Simulation summary

Y4Mg3Au [P4/mmm] by r2SCAN meta-GGA -> partial DOS of Y 4d states at E_F per eV and Y atom 1.00, partial DOS of Au 5d states at E_F per eV and Au atom 0.078
CaSbS2F [P4/nmm, no. 129] by r2SCAN+rVV10 -> EFG V_zz (Ca) 1.58 ×10²¹ V/m², (V_xx − V_yy)/V_zz at the Ca site 0.00, modulus of the calcium nuclear quadrupole coupling e²Qq/h 1.56 MHz, position of the highest-frequency peak in the calcium NQR spectrum 0.334 MHz, EFG V_zz (Sb) -22.0 ×10²¹ V/m², (V_xx − V_yy)/V_zz at the Sb site 0.00